Simulation summary

DFT-r2SCAN gives tetragonal Y₄Sc₂In₂SN₇ in I4mm (pair in the middle configuration) a lattice constant a of 6.869 Å, a lattice constant c of 19.35 Å and a shortest distance between the two S atoms of 4.816 Å. DFT-PBEsol predicts that neutral indium on the phosphorus site (next to 2 Ga and 2 In) in orthorhombic In₃GaP₂As₂ in Pmm2 (32-atom supercell, elemental reference states) has a formation energy of 1.93 eV. DFT-PBEsol predicts that a neutral missing gallium atom in corundum-type Ga₂O₃ (supercell of 40 atoms) has a mean outward shift of the defect site's first shell of neighbours of 0.158 Å and a largest shift of a host atom of 0.255 Å. DFT-PBEsol predicts that monoclinic ordered Hf₀.₅Ti₀.₅N in C2 has a density of states within about 0.4 eV of the Fermi level of 0.385 states/eV per atom.